Crystal & Symmetry & Functional & Electronic density of states near the Fermi level (within about 0.2 eV) [states/eV per atom] \\
\hline
cubic Pt2Zn & Fd-3m & r2SCAN meta-GGA & 0.873 \\